First-principles data

At the HSE level, Ti on Hf's site next to Y on Hf's site in monoclinic HfO2 [P21/c] (in its lowest form at each charge) (remark: the pair may not be bound; the supercell may bias an open shell's anisotropy; not checked against measurements) shows a formation energy shift per percent of tensile biaxial (001) strain, q = -3, at E_F = E_V of -282 meV/% and a linear coefficient of E_f(ε) for uniaxial stress in the [100] direction, ε > 0 in tension, charge state -3, ε_F at the VBM of -191 meV/%.